Simulation summary

When RbKZnTe in #216 (on the lattice of RbKHgTe) is calculated with PET-MAD-S 1.6 (machine-learned potential), the B_0 is 15 GPa.